We ran r2SCAN ΔSCF on r2SCAN+rVV10 geometries on a surface O atom (bonded to 2 Hf, and to Si of the adsorbate; 1.3 Å below the adsorbate-free surface's top heavy atom) beside reacted SiH2 (turned into H3OSi (with OH from the slab, on O)) on amorphous HfO₂ bearing 6.7 OH groups per square nanometer (coverage 0.84 per nm²) (remark: its lab check passed, but had no case like this; one small patch, and a learned potential made the glass; other products may be lower) and found that its core-level O 1s binding energy (from the vacuum level of the adsorbate-free surface, calibrated to one measured line) is 535.79 eV, its core-level O 1s binding-energy shift (relative to the substrate's own line) is 1.45 eV, its initial-state part of the O 1s shift (relative to the substrate's own line) is 0.95 eV and its final-state (screening) part of the O 1s shift (relative to the substrate's own line) is 0.50 eV.